{"formula": "GaN", "case": "Os substituting for Ga (OsGa), charge +3, spin 1, about C3v symmetry, nucleus: Ga with 4 N at 1.91 to 2.09 Å, 3.24 Å from the atom with the most spin, mean of 3 alike", "xc": "DD-PBE0 on HSE06 geometries", "quadrupole coupling eQVzz/h of ⁶⁹Ga [MHz]": 46.4, "net spin on the atom (in its Voronoi cell) [electrons]": 0.014}
{"formula": "4H-SiC", "case": "Mg–C defect pair (MgSi–CSi), 4H polytype, charge +1, spin 3/2, on the hexagonal site of Si and the quasi-cubic site of Si, about Cs symmetry, nucleus: Si with 4 C at 1.85 to 1.89 Å, 4.48 Å from the atom with the most spin, mean of 2 alike", "xc": "PBEsol on HSE06 geometries", "remark": "the isotropic part lacks core polarization", "isotropic ²⁹Si hyperfine coupling a [MHz]": 6.11, "axial ²⁹Si hyperfine coupling b (A∥ = a + 2b) [MHz]": -0.65}
{"formula": "PtAl2", "sg": "Fm-3m", "case": "fluorite-type structure, in biaxial tension in (111), equal strains in the plane, free along its normal", "xc": "DFT-r2SCAN", "remark": "past the first instability in r2SCAN", "distance between the Al-Al neighbours that the load stretches most (at 8% biaxial strain) [Å]": 3.209, "distance between the Al-Al neighbours that the load stretches most (at 10% biaxial strain) [Å]": 3.266, "distance between the Al-Al neighbours that the load stretches most (at 12% biaxial strain) [Å]": 3.320, "distance between the Al-Al neighbours that the load stretches most (at 14% biaxial strain) [Å]": 3.370, "distance between the Al-Al neighbours that the load stretches most (at 16% biaxial strain) [Å]": 3.415, "distance between the Al-Al neighbours that the load stretches most (at 18% biaxial strain) [Å]": 3.458}
{"formula": "zinc-blende SiGe", "sg": "F-43m, #216", "case": "Cu substituting for Si (CuSi), an ordered alloy, net spin 0 μB at charge -1 and 1 μB at charge -2", "xc": "HSE06 + one-dimensional multiphonon theory", "remark": "the spin is unsure; other routes probably dominate; such values missed their lab check badly, and real capture can be far faster", "direct multiphonon capture cross-section at 300 K (electron capture at charge -1) [cm²]": 3.3e-20, "direct multiphonon capture cross-section at 150 K (electron capture at charge -1) [cm²]": 1.4e-22, "direct multiphonon capture cross-section at 450 K (electron capture at charge -1) [cm²]": 5.4e-19, "direct multiphonon capture coefficient at 300 K (electron capture at charge -1) [cm³/s]": 6.7e-13, "activation energy of the capture cross-section near 300 K (electron capture at charge -1) [eV]": 0.19}
{"formula": "a-InGaZnO₄", "case": "reaction Zn-O + NH3 → Zn-NH2 + H-O of one molecule with one Zn-O bond, at one 2.01 Å bond picked as typical, with the attacked Zn bonded to 4 O, and the leaving O to 2 Zn and 2 In at angles of 107°, 118° and 127° to the bond, in the product", "xc": "r2SCAN+rVV10", "remark": "a learned potential made the glass; other bonds change too; the molecule falls apart with next to no barrier", "Bader charge of the attacked Zn [e]": 1.25, "Bader charge of the leaving O [e]": -1.29, "Bader charge of the molecule's N [e]": -1.37, "Bader charge of the transferred H [e]": 0.61}
{"formula": "gas-phase protolysis Ir(acac)(CO)2 + (CH3)3CNH2 → Ir((CH3)3CNH)(CO)2 + Hacac", "case": "Hacac: acetylacetone (enol), acac: acetylacetonate", "xc": "ωB97M-V//ωB97X-D3(BJ)", "remark": "this method missed its lab check on transition metals' reaction enthalpies", "reaction enthalpy at 298 K [kJ/mol]": 128.9, "Gibbs energy of reaction at 100 °C and 1 bar [kJ/mol]": 120.9, "Gibbs energy of reaction at 200 °C and 1 bar [kJ/mol]": 119.2, "Gibbs energy of reaction at 300 °C and 1 bar [kJ/mol]": 117.6, "Gibbs energy of reaction at 400 °C and 1 bar [kJ/mol]": 116.0}
{"formula": "Sn-substituted ZrO₂ with the tetragonal P42/nmc structure and an Sn cation fraction of 6.25%", "case": "clamped to the polar phase's (111) plane at -2% biaxial strain, in its own lowest orientation, one quasi-random Zr30Sn2O64 cell", "xc": "DFT (LDA)", "remark": "the same calculation in r2SCAN+rVV10 missed its lab check; functionals disagree widely", "mean static permittivity (at fixed strain)": 44.2, "static permittivity normal to the film (at fixed strain, with its fourfold axis at about 55° to the film's normal)": 59.9, "lowest principal static permittivity (at fixed strain)": 21.0, "middle principal static permittivity (at fixed strain)": 36.3, "highest principal static permittivity (at fixed strain)": 75.3}
{"formula": "gallium zinc oxide (amorphous, 1 Ga per 1 Zn)", "case": "O atom (bonded to 1 Ga and 2 Zn; 3.80 Å from the defect) at interstitial H (charge +1; as a hydroxyl; nearest metals Zn at 2.4 Å, Zn at 2.4 Å, Zn at 2.6 Å, Ga at 2.7 Å and Zn at 2.7 Å)", "xc": "HSE06 on r2SCAN geometries", "remark": "such values missed their lab check; a learned potential made the glass; includes a lasting rearrangement of the glass", "quadrupole coupling C_Q of ¹⁷O [MHz]": 4.90}
{"formula": "NH2 adsorbed on Mo(110) precovered with 1.1 PhMe per nm²", "case": "1.75 nm² cell", "xc": "rev-vdW-DF2", "remark": "this method missed its lab check on clean surfaces; the clean surface's cell may differ in width", "change in adsorption energy from the clean surface (positive if weaker) [eV]": 0.08}
{"formula": "the aqueous cleavage of the Si-N bond of Si(OPO(OH)2)(OH)2-NHSiH3 (a cluster model of nitride in phosphoric acid) by H2F3⁻", "case": "3 further explicit waters, etchant at 1 mol/L, associative path", "xc": "r2SCAN-D4/SMD//B3LYP-D4", "remark": "this method missed its lab check; ωB97M-V's Si-N barriers are far below those from measured etch rates", "Gibbs energy barrier at 25 °C (largest rise from the reactants or any minimum reached first) [kJ/mol]": 22.6, "log10 of the Eyring rate per bond in s⁻¹ (25 °C, 1 mol/L of etchant)": 8.8}
{"formula": "bare CoSi2(111), ending in a Si-Co-Si trilayer", "case": "ordered monolayer of the phosphonic acid C6H7O3P (R-PO(OH)2 → RPO3H* + ½ H2, R = phenyl), 3.28 molecules per nm², 2 per cell", "xc": "r2SCAN+rVV10 on rev-vdW-DF2 geometries", "remark": "not checked against measurements; a proton has passed between the heads, so the equation gives their average form", "reaction energy per molecule (from the uncoated surface and the gas, negative if favourable) [eV]": -2.44}
{"formula": "splitting of surface-bound CoCl₂ into surface-bound CoCl and Cl on the Al/Co-terminated (110) face of CoAl already carrying 5.5 C₂H₅ adsorbates per square nanometer", "case": "0.91 nm² cell", "xc": "harmonic transition-state theory on rev-vdW-DF2", "remark": "this method missed its lab check on clean surfaces' barriers; the saddle has no imaginary mode on a rigid slab; the layer rearranges into a higher form than its reference, and a lower one may exist; the search may have missed a lower arrangement of the layer", "log10 of the reaction probability per collision from the gas (300 °C, if the layer doesn't block it)": 0.0}